First-principles data

r²SCAN gives a (101) slab of PtPa₃ (Pnma) a surface formation energy of 1.56 J/m^2.
HSEsol predicts that AgLiTe (F4̄3m) has a magnetization M of 0.00 μB per atom.
r²SCAN gives Al₉TaTi₂ (I4/mmm) a magnetization M of 0.00 μB per atom.
r²SCAN predicts that a (2̄11) slab of AuPdMn (P1) has a surface formation energy of 1.32 J/m^2.
r2SCAN+rVV10 predicts that TlSe-type GaInTe₂ (I4/mcm) has an E_f of -0.35 eV per atom.
r2SCAN+U predicts that Fe₁₄Ca₄O₂₅ (R32) has a calculated bandgap of 1.43 eV.
r²SCAN gives the (001) surface of HfPt5Be (P4/mmm) a vacuum work function of 4.82 eV.
r²SCAN gives TlLa₂ (P6₃/mmc) (non-spin-polarized) an E_f of -0.40 eV per atom.
r²SCAN gives SrTbIr4 (R-3m) a shear modulus G of 53 GPa and an elastic modulus (E) of 145 GPa.
r²SCAN gives a (110) slab of AlZnIrCo (F4̄3m) (remark: on (110), O next to Al and Co, H to Ir) a DFT-r2SCAN energy of side-by-side H₂O dissociation products of -1.51 eV.
r2SCAN+rVV10 gives MgYTlS₃ (Cmcm) a B0 of 34 GPa.
r²SCAN gives a (221) slab of PbAl₇Ga₇CdAs₁₆ (C2) a surface formation energy of 0.74 J/m^2.